Computed values

* ZnCdCaS3 (space group P3m1): GW (G₀W₀@PBE) calculated VBM–CBM gap 2.5 eV
* GaBP2 (space group P3m1), +2% axial strain along [0001] at fixed cross-section: WC calculated VBM–CBM gap 0.2 eV
* barium selenate (space group F-43m): RPBE calculated VBM–CBM gap 3.6 eV
* tetragonal zirconium dioxide: HSE06@PBE calculated VBM–CBM gap 6.1 eV; vs measured: band gap 5.8 eV (tetragonal)